Simulation summary

formula	symmetry	system	method	remark	result
TaO₂H	P4/mmm	at the lattice parameters of TaO₂F	HSE06@PBE	-	calculated electronic band gap 2.90 eV
Sn₂CdSeTe₂	P2₁/m	at the lattice parameters of Sn₂GeSeTe₂	DFT (PBE)	-	average nearest-neighbour interatomic distance 3.034 Å; mean distance between the cadmium site and the 6 closest atoms 2.997 Å
Zn₂Ga₃AlO₈	R-3m	biaxially strained by -0.75% in the (0001) plane	DFT (PBEsol)	-	strain component in the direction normal to (0001) 0.495 %
YSc₂GaN₄	I-4m2	-	PET-MAD-S 1.6 (machine-learned potential)	-	enthalpy of formation -1.53 eV per atom
Cs₃NbO₈	I-42m	-	r2SCAN+D3(BJ)	doubtful	orientationally averaged effective hole mass (harmonic average) 5.311 m_e
Nb2SiN	P4/mmm	-	DFT (PBEsol)	without LO-TO splitting	top zone-centre optical mode 516 cm-1
Li4PbSe2I2	P4/mmm	-	DFT (PBE)	-	enthalpy of formation -1.03 eV per atom
NiAg₃	Pmm2	-	DFT (PBEsol)	-	enthalpy of formation 0.19 eV per atom
half-Heusler HfPtGe	-	-	AM05	without LO-TO splitting	top zone-centre optical mode 179 cm-1
AlBN₂	Cmm2	-	DFT (LDA)	doubtful: it includes the strain energy of another functional's geometry	enthalpy of formation -1.00 eV per atom
α-LaC₂	-	-	DFT (PBE)	-	elastic stiffness constant C13 25.04 GPa; elastic stiffness constant C33 342.2 GPa; elastic stiffness constant C44 11.84 GPa
MnPtCoNi₅	Pmmm	-	DFT (PBEsol)	-	mass density 11.11 g/cm^3; average nearest-neighbour interatomic distance 2.481 Å; cell length a 3.581 Å; lattice parameter b 5.000 Å; unit cell dimension c 5.030 Å; mean distance between the cobalt site and the 12 closest atoms 2.511 Å
GeSi2O6	C222	+2% uniaxial strain along [010]	DFT (PBE)	-	calculated electronic band gap 4.32 eV
CsZnF₃	Pm-3m	-	HSE03	-	calculated direct gap Eg,dir 6.397 eV
CrMoO₆	-	sheet, biaxial in-plane strain ε = +1%	rSCAN	-	orientationally averaged effective hole mass (harmonic average) 1.274 m_e
MoTe₂	-	sheet	HSE06@PBE	-	calculated electronic band gap 1.68 eV